Mg-La-Pd-Ga compound MgLaPd<sub>2</sub>Ga (I-4m2), point defect Zr<sub>La</sub>, 1 out of 5
functional: PBEsol
substitution energy: 1.12 eV

CaMgIn (Pnma), neutral Mg vacancy, 24-atom cell
functional: PBEsol
density of states within about 0.4 eV of the Fermi level: 0.644 states/eV per atom

Pd-Ni compound PdNi<sub>3</sub> (R-3m), (11-20) face, 7.7 Å thick
functional: PBEsol
density of states within about 0.2 eV of the Fermi level: 1.690 states/eV per atom
spin polarisation near the Fermi level: -78.53 %
largest spin moment on one atom: 0.851 μB

Mg<sub>4</sub>Zn<sub>3</sub>O<sub>7</sub> (magnesium zinc oxide) (I4/mmm)
functional: SevenNet-0+D3(BJ) (machine-learned potential)
bulk modulus: 161 GPa

La<sub>8</sub>P<sub>3</sub>NS<sub>3</sub> (R-3m)
functional: r2SCAN
lattice constant a: 8.382 Å
lattice constant c: 20.33 Å

Al<sub>2</sub>S<sub>2</sub>Se (I4<sub>1</sub>md)
functional: rSCAN
volume: 24.5 Å³ per atom

LiO (lithium oxide) (Pnma), (001) face, 12.3 Å thick
functional: r2SCAN
electron affinity: 2.05 eV

Sr<sub>2</sub>MnTeO<sub>6</sub> (I4/m)
functional: PBEsol
remark: not the ground state
lowest optical phonon at the zone centre (negative if imaginary): -44.37 cm⁻¹

LaZn<sub>3</sub>Si (lanthanum zinc silicide) (I4mm)
functional: PBEsol
elastic constant C33: 134.2 GPa
elastic constant C44: 74.99 GPa
Poisson's ratio (Hill average): 0.235
longitudinal speed of sound in a polycrystal: 4.993 km/s
transverse speed of sound in a polycrystal: 2.939 km/s
elastic Debye temperature: 368.7 K

InGa<sub>2</sub>AlP<sub>4</sub> (indium gallium aluminum phosphide) (P3m1), (11-20) face, 9.8 Å thick
functional: HISS
ionization potential: 6.16 eV

CaCu2Si (R-3m), (11-20) surface, 4.1 Å film
functional: PBEsol
work function: 3.85 eV

Ca2CdI6 (P-31m)
functional: LDA
remark: doubtful
mean electron effective mass: 0.41 electron masses

Y<sub>2</sub>PtTe (yttrium platinum telluride) (R3m), (11-20) face, 12.4 Å thick
functional: HSEsol
density of states within about 0.2 eV of the Fermi level: 0.262 states/eV per atom

Ni-Cu compound Ni<sub>7</sub>Cu<sub>2</sub> (P-62m)
functional: PBEsol
lowest optical phonon at the zone centre (negative if imaginary): 33.75 cm⁻¹

ZrP<sub>2</sub>S<sub>6</sub> (P4<sub>2</sub>/m), point defect Sn<sub>P</sub>, 1 out of 8
functional: SevenNet-0 (machine-learned potential)
substitution energy: 0.74 eV

Cd4ZnS5 (R3m)
functional: PBEsol
volume: 23.6 Å³ per atom